r2SCAN on r2SCAN+rVV10 geometries run on adsorbate-free Cu(100), O atom (bonded to C, and to 2 Cu of the surface; one of 2 alike) of intact adsorbed Mo(CO)6, θ = 0.99 nm⁻² (remark: at best metastable, as a reacted form is lower) finished: ground-state Bader charge of O = -1.16 e, Bader charge on O in the core-hole state, including the charge of the hole = -0.79 e, Bader electrons gained by the adsorbate upon core-hole creation (overestimates the charge transfer) = 0.96
r2SCAN on r2SCAN+rVV10 geometries run on fluorinated wurtzite ZnO(10-10) with 11.9 F per nm², surface O atom (bonded to 3 Zn; 2.7 Å below the adsorbate-free surface's top heavy atom) beside intact adsorbed acetylacetone (enol), θ = 0.75 nm⁻² (remark: the surface is metastable, as it has a lower form; at best metastable, as a reacted form is lower; a bond of the surface opens) finished: ground-state Bader charge of O = -1.25 e, Bader charge on O in the core-hole state, including the charge of the hole = -0.77 e
r2SCAN on r2SCAN+rVV10 geometries run on bare TiN(100), O atom (bonded to Mo, and to Ti of the surface) of intact adsorbed MoOCl4, coverage 0.86 per nm² (remark: partly dissociated, with a bond stretched by over 18%; may be in another magnetic state) finished: ground-state Bader charge of O = -1.00 e
r2SCAN on r2SCAN+rVV10 geometries run on amorphous Al2O3 with 7.2 OH groups/nm², surface O atom (bonded to 3 Al, and to Mg of the adsorbate; 2.6 Å below the adsorbate-free surface's top heavy atom; one of 2 alike) beside adsorbed MgCp2 (with a ligand detached from its metal), θ = 0.90 nm⁻² (remark: one small patch, and a learned potential made the glass; the surface is metastable, as it has a lower form; partly dissociated, with a bond stretched by over 18%; a bond of the surface opens) finished: ground-state Bader charge of O = -1.67 e, Bader charge on O in the core-hole state, including the charge of the hole = -0.96 e, peak-to-peak variation of the initial-state oxygen 1s shift among like atoms = 0.10 eV
r²SCAN run on hexagonal lanthana (space group P-3m1, trigonal), Hf_La–Va_La pair, charge -2, on the O site with 4 La at 2.37 to 2.45 Å, atom: O with 3 La at 2.29 to 2.32 Å, 2.5 Å from the defect finished: ground-state Bader charge of O = -1.34 e, Bader charge difference Δq of O (defective minus pristine crystal) = 0.02 e
r²SCAN run on metal-insulator-metal stack (amorphous HfO2, Ti3AlC(001) electrodes), O atom (bonded to 1 Ti at 1.95 Å and 3 Hf at 2.03 to 2.70 Å; 2.8 Å from the defect's centre; 1.9 Å into the amorphous HfO2 from the electrode's outer plane) at interstitial N (0.3 Å outside the electrode's outer plane) in a stack (remark: one small model of the interface; the stack's own moments are left out) finished: ground-state Bader charge of O = -1.36 e, electron gain Δn at the core-hole site (bands within ~1 eV of EF) = 0.00
r2SCAN on r2SCAN+rVV10 geometries run on hydroxylated monoclinic HfO2 (-111) facet with 2.3 terminal OH and 2.3 μ-OH groups per nm², O atom (bonded to C, and to Hf of the surface) of intact adsorbed COS, θ = 0.76 nm⁻² (remark: at best metastable, as a reacted form is lower) finished: ground-state Bader charge of O = -1.22 e, Bader charge on O in the core-hole state, including the charge of the hole = -0.71 e, Bader electrons gained by the adsorbate upon core-hole creation (overestimates the charge transfer) = 0.31
r2SCAN on r2SCAN+rVV10 geometries run on Si0.5Ge0.5(100) with Si–OH and Ge–H on every dimer, alternating sides along the dimer row, surface O atom (bonded to Si and Ge; 1.3 Å below the adsorbate-free surface's top heavy atom) beside reacted F2 (split into 2 × F (on Si)), θ = 0.82 nm⁻² (remark: one random arrangement of the alloy; other products may be lower) finished: ground-state Bader charge of O = -1.47 e, Bader charge on O in the core-hole state, including the charge of the hole = -0.88 e